First-principles data

Task: estimate the LDA result for Zr2Ni12Si7 (P-3).
Answer: DOS near E_F (about ±0.4 eV) 0.535 states/eV per atom

Q: What does rev-vdW-DF2 give for Nb2Pt2Se5Te3 (Pm)?
A: The DOS near E_F (about ±0.4 eV) is 0.451 states/eV per atom.